{"compound": "orthorhombic NaFeF3", "space_group": "#63", "method": "r2SCAN", "net moment [μB per atom]": 0.80}
{"compound": "monoclinic CdMnTe2", "space_group": "#8", "system": "uniaxial [100] strain of +1.5%", "method": "PBEsol", "net moment [μB per atom]": 0.00}
{"compound": "VMoI6", "space_group": "P-31m", "method": "vdW-DF-cx", "net moment [μB per atom]": 0.51}
{"compound": "trigonal Cr3Ta3C4", "space_group": "#164", "system": "P = 5 GPa", "method": "PBE", "net moment [μB per atom]": 0.23}
{"compound": "tetragonal Mn3Al", "space_group": "#139", "method": "PBE", "net moment [μB per atom]": 0.36}
{"compound": "CaMnSSe", "space_group": "Cm", "method": "AM05", "net moment [μB per atom]": 0.00}
{"compound": "tetragonal Ba3ZrOsO7", "space_group": "#107", "system": "same cell size and shape as Sr3ZrOsO7", "method": "PBEsol", "net moment [μB per atom]": 0.01}
{"compound": "Tl2NiZrTe4", "space_group": "I-42m", "method": "revPBE", "net moment [μB per atom]": 0.21}